AgV4GaC2 (P-6m2, No. 187)
functional: DFT (PBEsol)
remark: without LO-TO splitting
top optical phonon: 731 cm-1

Ge5SSe3Te (R3m), at 6 GPa
functional: HSEsol+SOC
calculated smallest direct gap: 0.243 eV

rhombohedral lanthanum aluminum oxide (R-3c, No. 167), +1.2% strain applied along the [1-100] axis
functional: DFT (PBEsol)
remark: without LO-TO splitting
top optical phonon: 744 cm-1

Al4BP5 (R3m)
functional: r2SCAN meta-GGA
volume: 19 Å³/atom

Ga3AlP3Sb (Amm2, No. 38)
functional: HSE06 hybrid DFT
remark: without LO-TO splitting
top optical phonon: 398 cm-1

Cr3WSi8 (C222, No. 21)
functional: DFT (PBEsol)
energy of formation: -0.4 eV/atom

In4Sn (C2/m)
functional: HSE06 hybrid DFT
volume: 27 Å³/atom

disodium disulfide (NaS) (P-1, No. 2)
functional: HSE06 hybrid DFT
lattice constant a: 4.636 Å
lattice constant b: 4.869 Å
lattice constant c: 5.473 Å
density: 1.838 g/cm³
mean distance to the nearest neighbour: 2.453 Å
measured: NaS (α, Na2O2 type, P-62m): density = 2.01 g/cm³

CsSeO4 (P-1)
functional: DFT (PBEsol)
mean electron mass: 1.31 m_e

InScTe (P4/nmm, No. 129)
functional: r2SCAN meta-GGA
density of states within about 0.4 eV of the Fermi level: 0.670 states/eV per atom
highest zone-centre vibration of the computed cell: 252.7 cm⁻¹

HfMo2SiC4 (P3m1, No. 156)
functional: LAK
density of states within about 0.2 eV of the Fermi level: 0.329 states/eV per atom

Ga5N3P2 (R-3m)
functional: optPBE-vdW
energy of formation: 0.1 eV/atom